DFT results

## a Si vacancy near the interface of HfO2/SiO2 on Si(001), 7.2 Å into the Si from interface 1, the upper (001) face of Si against SiO2, at a site bonded to 4 Si
TASK results
remark: one site in one model; the defect moves or rebonds away from this site; the same calculation in HSE06 missed its lab check
E<sub>t</sub> − E<sub>v</sub> (-1/-2), Si: 0.84 eV

## H interstitial near the Si(111) interface with SiO<sub>2</sub>, 0.1 Å into the amorphous SiO2 from interface 1, bonded to 2 Si at charge +1, bonded to 1 Si at charge -1
TASK results
remark: one site in one model; its rebonding leaves an atom further out short of a bond; the same calculation in HSE06 missed its lab check
E<sub>t</sub> − E<sub>v</sub> (+1/-1), Si: 0.38 eV